crystal  case  method  remark  oxygen-17 quadrupolar coupling C_Q [MHz]
amorphous InGaZnO4 of low density (5.53 g/cm³)  O atom (bonded to 4 In at 2.06 to 2.42 Å), defect-free, quenched sample 4  HSE06 on r2SCAN geometries  such values missed their lab check; a learned potential made the glass  3.65